Simulation summary

| compound | symmetry | expt. | theory | calculated electronic band gap [eV] |
|---|---|---|---|---|
| NaCl-type magnesium selenide | - | MgSe (zinc blende, F-43m): band gap = 4.05 eV (300 K) | PBE | 1.75 |
| NaSbSeTe | R3m | - | HSE06@PBE | 1.35 |